First-principles data

## CuTaF6 (space group I4/m)
r2SCAN results
E_above_hull: 67 meV/atom
atomization energy per atom: 5.04 eV per atom
ρ_calc: 4.61 g/cc
formation energy with SOC: -2.895 eV per atom